Simulation summary

According to DFT (r2SCAN), ZnZrN₂(112̄0) surface (#186) has a surface formation energy of 1.61 J m⁻². At the DFT (r2SCAN) level, the (010) surface of InMo3F12 (P21/c) shows a surface formation energy of 0.96 J m⁻².